First-principles data

According to DFT-r2SCAN, La3Ag2Sn (space group Cmmm) has an absorption cross section per unit volume of a small sphere in water from 400 to 700 nm of 20 μm²/μm³ and an absorption cross section per unit volume of a small sphere in water from 700 to 1350 nm of 6.3 μm²/μm³.

At the r²SCAN+rVV10 level, Ba2BiSb2 (space group P4/mbm) shows an absorption cross section per unit volume of a small sphere in water from 400 to 700 nm of 16 μm²/μm³ and an absorption cross section per unit volume of a small sphere in water from 700 to 1350 nm of 5.6 μm²/μm³.

At the r²SCAN+rVV10 level, Y4Sb2AsS (space group P2/m) shows an absorption cross section per unit volume of a small sphere in water from 400 to 700 nm of 12 μm²/μm³ and an absorption cross section per unit volume of a small sphere in water from 700 to 1350 nm of 7.1 μm²/μm³.

At the DFT-r2SCAN level, Y2Ag3AuAl4 (space group P-4m2) shows an absorption cross section per unit volume of a small sphere in water from 400 to 700 nm of 24 μm²/μm³ and an absorption cross section per unit volume of a small sphere in water from 700 to 1350 nm of 5.0 μm²/μm³.

At the DFT-r2SCAN level, Pd8Bi2P (space group Immm) shows an absorption cross section per unit volume of a small sphere in water from 400 to 700 nm of 19 μm²/μm³ and an absorption cross section per unit volume of a small sphere in water from 700 to 1350 nm of 5.1 μm²/μm³.

According to DFT-r2SCAN, Sr4Ca3Sn3N2 (space group Cmmm) has an absorption cross section per unit volume of a small sphere in water from 400 to 700 nm of 12 μm²/μm³ and an absorption cross section per unit volume of a small sphere in water from 700 to 1350 nm of 3.4 μm²/μm³.

At the DFT-r2SCAN level, Sr2IrSnN (space group P4/mmm) shows an absorption cross section per unit volume of a small sphere in water from 400 to 700 nm of 30 μm²/μm³ and an absorption cross section per unit volume of a small sphere in water from 700 to 1350 nm of 6.8 μm²/μm³.

At the DFT-r2SCAN level, Sc5Rh6Zn (space group Immm) shows an absorption cross section per unit volume of a small sphere in water from 400 to 700 nm of 21 μm²/μm³ and an absorption cross section per unit volume of a small sphere in water from 700 to 1350 nm of 4.9 μm²/μm³.